Simulation summary

## thermal ALD of Cu on Cu(111) from Cu(acac)2, then Al(CH3)3, doses: 10 Pa for 2 s then 100 Pa for 10 s, with 5 s purges, acac: acetylacetonate
a mean-field microkinetic model on RPBE//rev-vdW-DF2 (worse than guessing on published processes) results
remark: this model missed its lab check; the precursor already loosens a ligand as it lands; the model has no sink for the precursor's carbon, so any that stays limits growth; no growth of Cu, with solid Cu9Al4 favoured; that may be false, as this functional puts deposition too far uphill; the co-reactant alone keeps depositing its own metal
net Cu GPC at 400 °C: 0.00 atoms/nm²